First-principles data

Within HSE, As on Si's site next to interstitial N in 4H-SiC (space group P63mc) (4H polytype, charge +1, spin 1/2, on the quasi-cubic site of Si, about C1 symmetry, nucleus: C with 4 Si at 1.86 to 1.89 Å, 2.81 Å from the atom with the most spin) is found to have an isotropic ¹³C hyperfine coupling a of 16.8 MHz, an axial ¹³C hyperfine coupling b (A∥ = a + 2b) of 3.05 MHz, a net spin on the atom (in its Voronoi cell) of 0.027 electrons, a net s spin on the atom (in its PAW sphere) of 0.003 electrons and a net p spin on the atom (in its PAW sphere) of 0.014 electrons.